DFT results

Compound	Space group	Functional	Result
Ta₂RuPt	No. 12	r2SCAN meta-GGA	formation energy per atom -0.49 eV atom⁻¹
Co₇Rh₃	No. 12	r2SCAN meta-GGA	(ρλ)_max (worst transport axis) 9.63 ×10⁻¹⁶ Ω m²; degree of spin polarization of the current 28 %